Computed values

Crystal, Case, Theory, Remark, Stable charge with the Fermi level at the VBM of amorphous HfO2 [e], Stable charge with the Fermi level at the CBM of amorphous HfO2 [e]
V_O–H complex near the a-HfO2/a-Al2O3 interface, distance from interface 1 into the amorphous HfO2: 1.9 Å, HISS, one site in one model; shallow levels aren't counted; the passivant doesn't stay bonded at the defect; a nearby site is lower; a lower state of another sort isn't counted; includes a wider rearrangement of the stack, 3, -1